{"formula": "GaBP₂", "sg": "P4̄m2", "xc": "SCAN", "remark": "doubtful: it includes the strain energy of another functional's geometry", "energy of mixing from BP and GaP in the F-43m structure [meV/atom]": 238.3}